Simulation summary

At the r²SCAN level, Hf2PdH2 [I4/mmm, no. 139] shows a total magnetic moment per atom of 0.00 Bohr magnetons per atom.